Computed values

zinc-blende ZnSe (F-43m), +2.4% biaxial strain in the (001) plane by rev-vdW-DF2 => calculated minimum direct band gap 0.986 eV [observed: unstrained ZnSe (F-43m): band gap 2.7 eV (bulk)]
InB2N3 (P3m1), uniaxially strained by -3.6% along [0001] by HSEsol => calculated minimum direct band gap 1.549 eV